Within r2SCAN0+SOC, CaLa2SnO6 (R3) is found to have a calculated band-gap energy of 6.63 eV.
Cd5ZnS4Se2 (P3m1) was studied in rev-vdW-DF2, where its calculated band-gap energy equals 0.54 eV.
Within r²SCAN, rhombohedral KLi6AsO6 (R-3m) is found to have a calculated band-gap energy of 3.66 eV.
Cs2HgGeSe4 (I-4) was studied in HSE06, where its frequency of the lowest Γ-point optical mode (negative values denote imaginary frequencies) equals 15.83 cm⁻¹.